Simulation summary

amorphous InGaZnO4 of low density (5.24 g/cm³), Ga atom (bonded to 4 O; 3.86 Å from the defect) at an O vacancy (charge 0; the missing O was bonded to 2 Ga and 1 Zn; nearest metals Ga at 1.5 Å, Ga at 1.6 Å, Zn at 1.9 Å, Zn at 3.1 Å and Ga at 3.7 Å) by DFT-r2SCAN (remark: not checked against measurements; a learned potential made the glass; with the core hole its sign may differ) → initial-state gallium 1s core-electron binding energy minus its mean value in the film without defects 0.45 eV, Ga 1s BE shift (initial state only, same atom, defective minus pristine) 0.01 eV